Calculated properties

crystal  case  method  remark  binding energy (positive if bound) relative to a free H atom and a free F atom (charge 0 before and after) [eV]
an O vacancy with added H and F near the interface of amorphous Al2O3 on amorphous InGaZnO4  0.7 Å into the amorphous InGaZnO4 from interface 2  r2SCAN  one site in one model; not checked against measurements  8.22